CdCoOS, thin film exposing the (100) face, ca. 11 Å thick, in the ordered crystal's own setting, outermost Cd sites occupied by Ca by BEEF-vdW (remark: doubtful: the cells may differ in a second way, such as a distortion that only some of them made, so their differences needn't come from the stated change) => vacuum work function 4.60 eV
Au$_5$Zn$_2$Al$_2$(001) surface [C2/m], film thickness 10.4 Å by HSE06 => vacuum work function 4.47 eV
Fe$_5$O$_8$, thin film exposing the (110) face, about 10 Å thick, with selenium in place of the outermost oxygen by PBEsol => vacuum work function 5.51 eV
Ti$_2$NbCN$_2$(001) surface [I4/mmm], film thickness 12.8 Å by r2SCAN-L => vacuum work function 2.98 eV
YPtAg$_2$(100) surface [I4/mmm], film thickness 8.0 Å by PBEsol => vacuum work function 3.94 eV
TiAl$_2$(010) surface [Pmmn], film thickness 7.5 Å by PBEsol => vacuum work function 4.06 eV
ScMoO$_2$(11$\bar{2}$0) surface [R$\bar{3}$m], film thickness 9.1 Å by vdW-DF-cx (remark: doubtful: a missing or small moment may come from starting with too little spin, or none) => vacuum work function 2.45 eV
PtAg$_3$, thin film exposing the (11$\bar{2}$0) face, film thickness ~8 Å, {110}-oriented with respect to the parent cubic axes, Au in place of the outermost Ag by MS1 => vacuum work function 4.90 eV
Zr$_2$AlC(11$\bar{2}$0) surface [R$\bar{3}$m], film thickness 9.9 Å by TASK => vacuum work function 2.45 eV
AuSn$_4$, thin film exposing the (010) face, about 12 Å thick, with indium in place of the outermost tin by r2SCAN (remark: doubtful) => vacuum work function 3.95 eV
Sc$_2$Pt$_4$AlSi(010) surface [Amm2], film thickness 3.5 Å by PBEsol => vacuum work function 3.66 eV
TiTaMo$_2$(110) surface [P4mm], film thickness 6.7 Å by mBEEF => vacuum work function 4.69 eV
W$_5$Ag$_2$(110) surface [C2/m], film thickness 8.7 Å by HSE06 => vacuum work function 4.59 eV
YNi2Ge [P63/mmc], (10-10) surface, 10.5 Å film by r2SCAN => vacuum work function 3.39 eV
HfTiN [C2/m], (001) surface, 19.4 Å film by r2SCAN => vacuum work function 3.88 eV
PdCu$_3$Ga$_3$(0001) surface [P6$_3$/m], film thickness 10.4 Å by rev-vdW-DF2 => vacuum work function 4.82 eV